Calculated properties

* B4ReV (P-6m2), neutral vacant Re site (Va_Re), 24-atom supercell: r2SCAN+rVV10 electronic density of states near the Fermi level (within about 0.4 eV) 0.422 states/eV per atom
* Al2CaO6Sr (P4/mmm), neutral vacant Al site (Va_Al), 30-atom supercell: AM05 (remark: doubtful) electronic density of states near the Fermi level (within about 0.4 eV) 0.379 states/eV per atom
* CGe3 (P3m1), neutral vacant Ge site (Va_Ge) (site 2 of 6), 32-atom supercell: GFN1-xTB (tight binding) electronic density of states near the Fermi level (within about 0.4 eV) 0.165 states/eV per atom
* C2NTaZr2 (I4/mmm), Ti dopant on a Zr site (Ti_Zr), 1 of 10 replaced: PBEsol electronic density of states near the Fermi level (within about 0.4 eV) 0.292 states/eV per atom